Calculated properties

Zr₃N₄ in I4̄3d, #220 | r²SCAN | lattice parameter along the a axis: 7.632 Å
SnSi2N4 in P21/m | r²SCAN | lattice parameter along the a axis: 7.962 Å | length of lattice vector b: 3.054 Å | c lattice constant: 8.095 Å | calculated density: 4.457 g cm⁻³ | ⟨dNN⟩: 1.767 Å | β (conventional cell): 119.0 degrees
ZrGeTe in P4/nmm, #129, selenium incorporated on the tellurium sublattice, substituted fraction x = 1/8 | GGA-PBE | lattice parameter along the a axis: 3.855 Å | mean dopant–neighbour distance over the 9 closest atoms: 3.232 Å | relative change in mean atomic volume: -0.946 %
ordered Mo₃Ga₀.₅Al₀.₅ in Pm3̄, #200, zinc incorporated on the gallium sublattice, substituted fraction x = 1/4 | GGA-PBEsol | lattice parameter along the a axis: 4.911 Å | mean dopant–neighbour distance over the 12 closest atoms: 2.741 Å | relative change in mean atomic volume: -0.101 %
half-Heusler CoZrSb, lead incorporated on the antimony sublattice, substituted fraction x = 1/8 | r²SCAN | lattice parameter along the a axis: 6.082 Å | mean dopant–neighbour distance over the 4 closest atoms: 2.688 Å | relative change in mean atomic volume: 0.818 %
YRu3B2 in P6/mmm, P substituting for B, 16.7% P | r²SCAN | lattice parameter along the a axis: 5.532 Å | c lattice constant: 3.060 Å | mean dopant–neighbour distance over the 6 closest atoms: 2.296 Å | relative change in mean atomic volume: 3.190 %
MoP in P3m1, #156 | GGA-PBEsol | lattice parameter along the a axis: 3.209 Å | c lattice constant: 3.172 Å
HfGeO4 in Cmmm | GGA-PBE | lattice parameter along the a axis: 6.568 Å | length of lattice vector b: 6.712 Å | c lattice constant: 3.081 Å
Ti₃LaSi₄ in Pm, #6, antimony incorporated on the silicon sublattice (site 3 of 4), Sb doping level: 12.5% | r²SCAN | lattice parameter along the a axis: 5.314 Å | length of lattice vector b: 3.816 Å | c lattice constant: 7.209 Å | mean dopant–neighbour distance over the 9 closest atoms: 2.859 Å | relative change in mean atomic volume: 2.523 %
ordered Hf₀.₆Zr₀.₄N in C2/m, #12, titanium incorporated on the zirconium sublattice, substituted fraction x = 1/6 | r²SCAN | lattice parameter along the a axis: 5.543 Å | length of lattice vector b: 3.206 Å | c lattice constant: 13.21 Å | mean dopant–neighbour distance over the 6 closest atoms: 2.232 Å | relative change in mean atomic volume: -1.262 %
H₂Cd₂O₂BrCl in P3m1, #156, tellurium incorporated on the bromine sublattice, substituted fraction x = 1/4 | GGA-PBEsol | lattice parameter along the a axis: 3.680 Å | c lattice constant: 10.68 Å | mean dopant–neighbour distance over the 6 closest atoms: 2.864 Å | relative change in mean atomic volume: 1.813 %
HgCd₂S₃ in P3m1, #156 | GGA-PBEsol | lattice parameter along the a axis: 4.143 Å | c lattice constant: 20.23 Å